With DFT-r2SCAN, we obtain for AuCo₂NiSn₄ (space group #10) (remark: doubtful: it includes the strain energy of another functional's geometry) an energy relative to the composition-weighted average of AuNi₃Sn₄ and AuCo₃Sn₄ in their P2/m forms of -3.620 meV per atom.